DFT results

ordered Hg₀.₅Cd₀.₅Te in #8, absolute temperature 300 K; r²SCAN+rVV10; a-axis κph within one 100 nm crystallite 0.44 W/mK; lattice contribution to the thermal conductivity along b within one grain of size 100 nm 0.57 W/mK; lattice thermal conductivity κL of an individual 100 nm crystallite along the c axis 0.46 W/mK
Nd₃MnGaS₇ in #173, absolute temperature 600 K; r²SCAN; a-axis κph within one 100 nm crystallite 0.74 W/mK; lattice contribution to the thermal conductivity along b within one grain of size 100 nm 0.74 W/mK; lattice thermal conductivity κL of an individual 100 nm crystallite along the c axis 1.1 W/mK
BaP₁₅ in #2, absolute temperature 300 K; r²SCAN+rVV10 (remark: metallic, and in good metals electrons carry most of the heat; the lattice part leaves out scattering by electrons, so may be too high); a-axis κph within one 100 nm crystallite 1.7 W/mK; lattice contribution to the thermal conductivity along b within one grain of size 100 nm 2.9 W/mK; lattice thermal conductivity κL of an individual 100 nm crystallite along the c axis 0.91 W/mK
δ′-Ti2N in I41/amd, at 600 K; r²SCAN (remark: metallic, and in good metals electrons carry most of the heat; by r2SCAN, their part is 19 W/(m K) at 300 K; the lattice part leaves out scattering by electrons, so may be too high); a-axis κph within one 100 nm crystallite 15 W/mK; lattice contribution to the thermal conductivity along b within one grain of size 100 nm 15 W/mK; lattice thermal conductivity κL of an individual 100 nm crystallite along the c axis 11 W/mK
ZnNiPt₂O₆ in #65, absolute temperature 600 K; r²SCAN+U; a-axis κph within one 100 nm crystallite 5.7 W/mK; lattice contribution to the thermal conductivity along b within one grain of size 100 nm 4.9 W/mK; lattice thermal conductivity κL of an individual 100 nm crystallite along the c axis 9.5 W/mK
erbium selenite in #2, absolute temperature 300 K; r²SCAN; a-axis κph within one 100 nm crystallite 1.9 W/mK; lattice contribution to the thermal conductivity along b within one grain of size 100 nm 1.4 W/mK; lattice thermal conductivity κL of an individual 100 nm crystallite along the c axis 1.4 W/mK
CaN in C2/m, at 600 K; r²SCAN; a-axis κph within one 100 nm crystallite 1.7 W/mK; lattice contribution to the thermal conductivity along b within one grain of size 100 nm 3.9 W/mK; lattice thermal conductivity κL of an individual 100 nm crystallite along the c axis 2.7 W/mK
CsErS₂ in #166, absolute temperature 600 K; r²SCAN+rVV10; a-axis κph within one 100 nm crystallite 1.7 W/mK; lattice contribution to the thermal conductivity along b within one grain of size 100 nm 1.7 W/mK; lattice thermal conductivity κL of an individual 100 nm crystallite along the c axis 1.0 W/mK